Calculations on the reaction Ru(C6H6)(tmm)* → Ru(cyclo[CCHCHCHCHCH])(tmm)* + H* on Ru(0001) precovered with 10.1 H per nm² (1.59 nm² cell, tmm: trimethylenemethane) with RPBE//rev-vdW-DF2 (remark: the barrier may be too high, as the path starts above the reactants' lowest state; the search may have missed a lower arrangement of the layer; any barrier to entering the layer is left out) yield a transition-state energy referenced to the vapor-phase reactant of 1.00 eV.

Calculations on an O atom (bonded to 1 In, 1 Ga and 2 Zn; 3.62 Å from the defect) at an O vacancy holding one H (charge -1; as H on metal; the missing O was bonded to 2 Ga and 1 Zn; nearest metals Ga at 1.4 Å, Ga at 2.1 Å, Zn at 2.6 Å, Ga at 2.9 Å and Ga at 3.1 Å) in amorphous multicomponent oxide with In, Ga and Zn cations in a mole ratio of 1:2:1 with HSE06 on r²SCAN geometries (remark: such values missed their lab check; a learned potential made the glass; it may ionize in a larger cell; metals trap two of the electrons, and in HSE06 such forms are almost never as stable as charge +1; the sign means little, as η is near 1) yield a ¹⁷O NMR quadrupolar coupling parameter C_Q of 2.27 MHz.

Calculations on gaseous LaCp2(SH)⁻ (doublet, anion of: bis(cyclopentadienyl)(sulfanyl)lanthanum) with ωB97X-D3(BJ) yield a shortest centre–ligand La–C bond distance of 2.777 Å, a longest La(center)–C(ligand) distance of 2.840 Å, an interatomic distance d(La-S) of 2.800 Å, a Cp(centroid)–La–Cp(centroid) angle of 127 deg, a smallest Cp–La–S bond angle of 105 deg and a Cp-La-S angle (max.) of 109 deg.

Calculations on Li-Al co-doped h-BN-like ZnO (8.33% Li, 8.33% Al of cation sites), constrained to be planar (zero pressure, one Zn40Li4Al4O48 SQS) with r²SCAN+rVV10 (remark: not checked against measurements) yield a unit-cell edge length a of 3.390 Å and a cell length c of 4.388 Å.

With r²SCAN ΔSCF on HSE06 geometries, we obtain for an added O atom (bonded to 2 Al at 1.75 to 1.85 Å and 1 In at 2.16 Å; 1.8 Å into the amorphous Al2O3 from the interface) at interstitial O (charge -2; 1.8 Å into the amorphous Al2O3 from the interface) in a stack of a-Al2O3-coated a-InGaZnO4 (remark: atoms' shifts narrowly missed their lab check; one small model of the interface; includes a wider rearrangement of the stack; atoms move off their sites) an O 1s BE shift (reference: mean peak position inside the amorphous Al2O3, defect absent) of -1.02 eV.

With a mean-field microkinetic model on rev-vdW-DF2 (worse than guessing on published processes), we obtain for thermal ALD of NiAl on Al/Ni-terminated NiAl(110) from Ni(iPr-amd)2, then Al(CH3)3 (doses: 10 Pa for 2 s then 100 Pa for 10 s, with 5 s purges, iPr-amd: N,N'-diisopropylacetamidinate) (remark: this model missed its lab check; the precursor already loosens a ligand as it lands; the model has no sink for the precursor's carbon, so any that stays limits growth; the cycles deposit an excess of the co-reactant's metal, with solid C favoured; the co-reactant alone keeps depositing its own metal) a net Al deposition per ALD cycle at 300 °C of 6.6 atoms/nm², a net Ni deposition per ALD cycle at 300 °C of 0.015 atoms/nm², a net Al deposition per ALD cycle at 400 °C of 48 atoms/nm² and a net Ni deposition per ALD cycle at 400 °C of 0.00 atoms/nm².

With HSE06 on r²SCAN+rVV10 geometries, we obtain for lanthanum-doped HfO2, antipolar orthorhombic phase (Pbca), 6.25% of cation sites doped, 1.56% of oxygen sites vacant as compensation (Hf30La2O63 SQS supercell, one configuration, matched to the polar phase's (001) plane at +1% biaxial strain, own lowest-energy orientation) (remark: not checked against measurements) an energy relative to the polar orthorhombic Pca2_1 film of -4.4 meV per formula unit.

Calculations on P at the Zn position in cubic ZnS (Δμi = 0 for all elements, relative to the elemental phases) with hybrid DFT (HSE06) (remark: not checked against measurements) yield a charge-state -2 formation energy (EF at the VB maximum) of 10.35 eV.

With hybrid DFT (HSE06), we obtain for N at the O position neighboring Ca at the Hf position in monoclinic HfO2 (#14) (charge +1, spin 1, on the O site with 3 Hf at a mean 2.08 Å, about C1 symmetry, nucleus: O with 1 N at 1.26 Å, 2 Hf at 2.30 to 2.36 Å and 1 Ca at 2.43 Å, 1.26 Å from the atom with the most spin) a ¹⁷O principal hyperfine coupling constant (smallest in magnitude) of 20.6 MHz, a ¹⁷O A-tensor eigenvalue of intermediate magnitude of -28.1 MHz, a largest-magnitude principal value of the ¹⁷O hyperfine tensor of -54.3 MHz and a core contribution to the ¹⁷O Fermi contact term of 32.8 MHz.

Calculations on P on In's site next to P on In's site in zinc-blende InP (F-43m) (charge +2, Cs symmetry, local vibrational mode: the 3rd highest of 12 found about its light atoms) with DFT (r2SCAN) (remark: the defect has a further local mode, which wasn't calculated; further local modes may be missing; may depend on the cell's size and k-points) yield a harmonic frequency ω of 380 cm-1.

Calculations on an In atom (bonded to 4 O; 3.58 Å from the defect) at an O vacancy with one H 2.2 Å away (charge -1; as H on metal; the missing O was bonded to 2 In and 1 Zn; the metals nearest to the vacant site are Zn at 1.7 Å, In at 2.0 Å, In at 2.4 Å, Zn at 2.9 Å and Ga at 3.5 Å) in amorphous multicomponent oxide with In, Ga and Zn cations in a mole ratio of 2:1:2 with HSE06 on r²SCAN geometries (remark: such values missed their lab check, which had only other elements; a learned potential made the glass; metals trap two of the electrons, and in HSE06 such forms are almost never as stable as charge +1) yield a ¹¹⁵In NQCC (C_Q) of 340 MHz.

Calculations on AlP (F-43m) with Te on 6.25% of the P sites (1.5×10²¹ cm⁻³) (periodic array of neutral dopants, at the undoped r2SCAN lattice, no spin-orbit coupling) with HSE06 on r²SCAN geometries (remark: not checked against measurements) yield an impurity potential seen by electrons 0.00 eV from EC at a crystal momentum transfer of 1.15 Å⁻¹ (rms matrix element × V_cell) of 100 eV Å³.

Calculations on a F interstitial defect neighboring In at the Ga position in wurtzite GaN (#186) (charge 0, spin 1/2, about C1 symmetry, nucleus: Ga with 4 N at 1.93 to 1.99 Å and 1 F at 2.01 Å, 1.99 Å from the atom with the most spin) with r²SCAN on HSE06 geometries (remark: this charge is never the stable one) yield an e²qQ/h for ⁶⁹Ga of -16.4 MHz and a site spin magnetisation (Voronoi-cell integration) of -0.008 electrons.

Calculations on the surface reaction SiI2OCH(CH3)2(ads) → SiIOCH(CH3)2(ads) + I(ads) on C49-TiSi2(021) with Si termination (lattice parameters a < c < b) with harmonic transition-state theory on optB88-vdW//rev-vdW-DF2 (remark: the same calculation in rev-vdW-DF2 missed its lab check on barriers; the saddle is mainly another motion than the bond's breaking) yield a log10 k_fwd (s⁻¹) at 200 °C of 10.7, a log10 k_fwd (s⁻¹) at 300 °C of 10.9, a log10 k_fwd (s⁻¹) at 400 °C of 11.1 and a log10 of the reverse rate coefficient in s⁻¹ per surface site at 300 °C, for unit coverages of the reacting species of 5.3.

Calculations on interstitial oxygen in amorphous gallium zinc oxide (Ga:Zn = 1:2) (at a site where it rests at charge 0 as a peroxide ion, with O bonded to Zn at 1.97 Å, Zn at 2.04 Å, Zn at 2.20 Å, and O bonded to Zn at 2.01 Å, Ga at 2.20 Å, Zn at 2.50 Å) with HISS (remark: a learned potential made the glass; not checked against measurements, and a related check on crystals missed; one site in one model) yield a (0/2-) level's depth below the conduction band minimum of 1.47 eV and a (0/2-) level relative to the valence band maximum of 2.24 eV.

Calculations on interstitial Fe near the interface of SiO2 on Si(001) (model 2) (1.5 Å into the Si from interface 1, bonded to 4 O at charge +2, bonded to 6 Si at charge -2) with TASK (remark: one site in one model; one charge is only metastable; includes a wider rearrangement of the stack; its rebonding leaves an atom further out short of a bond; the defect moves or rebonds away from this site) yield a -1/-2 trap level above the silicon valence band edge of 1.78 eV.